Calculated properties

r²SCAN predicts that Na3Th2PuN6 (sodium thorium plutonium nitride) in C2/m has a hole effective mass along b of 0.77 m_e and a m*_h,a of 0.89 m_e.

r2SCAN+U gives Mg14NiCoO16 (magnesium nickel cobalt oxide) in P4/mmm a ΔE to next VB (same spin) of 0.00 eV.

r2SCAN+U gives Ba3Cr2TaO9 in Ama2 an unsigned quadrupole coupling constant (QCC) of Ta of 321 MHz and a highest NQR transition frequency for Ta of 67.6 MHz.

r²SCAN predicts that Cr4Al13Ge4 (chromium aluminum germanide) in F-43m has an unsigned quadrupole coupling constant (QCC) of Ge of 83.8 MHz and a highest NQR transition frequency for Ge of 14.0 MHz.

r2SCAN+rVV10 predicts that Ag2HgGeTe2Se2 in Fmm2 has an Ag 4d orbital occupancy per atom of 9.8, an occupied Ag 4d band centre relative to E_F of -3.97 eV, a Hg 5d orbital occupancy per atom of 10, an occupied Hg 5d band centre relative to E_F of -7.18 eV, a Ge 4s orbital occupancy per atom of 1.4 and an occupied Ge 4s band centre relative to E_F of -9.95 eV.

r²SCAN gives Ti9NbAl2 in P4/mmm a bare intraband plasma frequency ħω_p of 2.44 eV, an energy of the lowest-lying plasmon of 17.17 eV, a plasmonic quality factor −ε_1/ε_2 at 633 nm of 0.11, an absorptance averaged over the solar spectrum in the opaque limit of 38 %, a visible light transmittance of a 10 nm film of 21 % and a width of the photon-energy range with hyperbolic dispersion of 0.00 eV.

r²SCAN gives Ni3SnS4 (nickel tin sulfide) in C2 an average volume of nickel atoms by Bader partitioning of 12.8 Å3, an average volume of tin atoms by Bader partitioning of 18.9 Å3 and an average volume of sulfur atoms by Bader partitioning of 22.1 Å3.

r²SCAN gives Cu3Si in Pm-3m a heat of formation of -0.04 eV atom⁻¹. Experimentally, Cu3Si (phase not stated) has a formation enthalpy of -13.6 kJ/mol, or -0.0352 eV/atom.

r²SCAN gives Ba4Pd2PtO10 (barium palladium platinum oxide) in P21/c an energy above the convex hull of 11 meV/atom, an atomization energy per atom of 4.79 eV atom⁻¹, a calculated density of 7.14 g/cc and a DFT+SOC formation energy of -1.830 eV atom⁻¹.

r²SCAN predicts that Mg3Al2N4 (magnesium aluminum nitride) in C2/c has a K_0 of 140 GPa.

r²SCAN predicts that Sr2CuAu4Si3 in P-4m2 has an imaginary part of the interband dielectric function at 0.5 eV of 65, an imaginary part of the interband dielectric function at 0.75 eV of 32, an imaginary part of the interband dielectric function at 1 eV of 18, an imaginary part of the interband dielectric function at 1.25 eV of 14, an imaginary part of the interband dielectric function at 1.5 eV of 16 and an imaginary part of the interband dielectric function at 2 eV of 15.

r²SCAN predicts that Ag2AuZn in P4/mmm has a Fermi-level density of states of 0.28 per eV per atom.

r²SCAN gives LaPd2Au in Pmma an imaginary part of the interband dielectric function at 3 eV of 13 and an imaginary part of the interband dielectric function at 5 eV of 7.0.

r²SCAN gives the Ti-Bi compound Ti8Bi9 in P4/nmm a logarithmic volume derivative of the magnetic moment of 5.24 and a bulk modulus of 71.8 GPa.

HSE predicts that TlBe2PuF8 (thallium beryllium plutonium fluoride) in R-3 has a calculated electronic band gap of 3.79 eV.

HSE predicts that CH5N5O6PbS in P-1 has a calculated electronic band gap of 3.95 eV.

r²SCAN predicts that the Zr-Ni-Al compound Zr2NiAl in P-1 has a heat of formation of -0.47 eV atom⁻¹.

r2SCAN+rVV10 predicts that the Ag-In-Bi compound AgIn2Bi in R3m has a K_0 of 54 GPa.

HSE predicts that Y2SiSe in C2/c has a calculated electronic band gap of 0.00 eV.

r²SCAN gives the Ag-Au compound AgAu2 in I4/mmm a single-crystal elastic constant C11 of 181 GPa, a single-crystal elastic constant C12 of 106 GPa, a single-crystal elastic constant C13 of 126 GPa, a single-crystal elastic constant C33 of 157 GPa, a single-crystal elastic constant C44 of 34.4 GPa and a single-crystal elastic constant C66 of 14.7 GPa.

r2SCAN+rVV10 gives C14H8Cl4N2OS in P-1 an average volume of carbon atoms by Bader partitioning of 9.1 Å3, an average volume of hydrogen atoms by Bader partitioning of 6.5 Å3, an average volume of oxygen atoms by Bader partitioning of 14.0 Å3, an average volume of nitrogen atoms by Bader partitioning of 15.3 Å3, an average volume of sulfur atoms by Bader partitioning of 17.9 Å3 and an average volume of chlorine atoms by Bader partitioning of 30.0 Å3.

r²SCAN predicts that B2 MgTl has a bare intraband plasma frequency ħω_p of 9.35 eV, an energy of the lowest-lying plasmon of 2.22 eV, a width of the transparent region above the plasmon frequency of 0.00 eV, a plasmonic quality factor −ε_1/ε_2 at 633 nm of 6.5, an absorptance averaged over the solar spectrum in the opaque limit of 14 % and a visible light transmittance of a 10 nm film of 46 %.

r²SCAN gives the Sr-Y-Zn compound SrY3Zn4 in P4/mmm a shortest Y–Zn distance of 3.06 Å and a shortest Sr–Zn distance of 3.24 Å.

r2SCAN+U+rVV10 gives Tl2Mn(SO4)2·6H2O in P21/c an average volume of thallium atoms by Bader partitioning of 30.1 Å3, an average volume of manganese atoms by Bader partitioning of 10.2 Å3, an average volume of hydrogen atoms by Bader partitioning of 1.6 Å3, an average volume of sulfur atoms by Bader partitioning of 3.6 Å3 and an average volume of oxygen atoms by Bader partitioning of 16.9 Å3.

r²SCAN predicts that the La-Ag-In-Al compound La2Ag3In4Al in P-4m2 has a principal component of the electric field gradient at the lanthanum site of 6.01 ×10²¹ V/m², a La-site field-gradient asymmetry parameter of 0.45, an unsigned quadrupole coupling constant (QCC) of La of 29.9 MHz, a highest NQR transition frequency for La of 6.28 MHz, a principal component of the electric field gradient at the aluminum site of -1.35 ×10²¹ V/m² and an Al-site field-gradient asymmetry parameter of 0.00.

r2SCAN+U+rVV10 predicts that Tl2FeCl3F in Immm has an energy above the convex hull of 0.0 meV/atom, a calculated density of 5.90 g/cc and a DFT+SOC formation energy of -1.430 eV atom⁻¹.

r2SCAN+rVV10 gives La3PTe2 in Immm a heat of formation of -1.87 eV atom⁻¹.

r2SCAN+U+rVV10 predicts that CoVBr6 (cobalt vanadium bromide) in C2/m has an unsigned quadrupole coupling constant (QCC) of V of 10.2 MHz and a highest NQR transition frequency for V of 2.07 MHz.

r2SCAN shifted to the HSE06 gap gives Na4U3TiN8 in C2 a refractive index in the long-wavelength limit of 2.53, an optical permittivity ε_opt of 6.42, a real part of the complex refractive index at 589 nm of 2.81, a birefringence Δn at long wavelengths of 0.599, a 589 nm birefringence of 0.897 and a threshold energy for direct absorption of 1 per micrometer of 2.42 eV.

r²SCAN gives Ti4MoTe4 in I4/m a worst-axis ρ_0λ of 148 ×10⁻¹⁶ Ω m².

r²SCAN predicts that the 99Ru Mössbauer spectrum of Ru5GeSi4 in P4/mmm has a mean IS (vs. metallic Ru) of -0.49 mm/s.

r2SCAN+rVV10 gives Co(CH4N2S)2(SCN)2 in P-1 a ratio of bulk to shear moduli (K/G) of 1.91, a longitudinal sound velocity of 4.40 km/s, a transverse wave speed c_T of 2.44 km/s, an average sound velocity of 2.72 km/s, a Debye characteristic temperature of 356 K and a κ_min of 1.0 W/(m·K).